Simulation summary

formula & case & theory & remark & smallest single-hop migration energy barrier for F at charge +1 [eV] \\
\hline
F on O's site in amorphous InGaZnO4 of low density (5.24 g/cm³) & mean over sites & DFT-r2SCAN & a learned potential made the glass; not checked against measurements; a lower hop is often missed; one hop doesn't show how mobile it is & 1.24 \\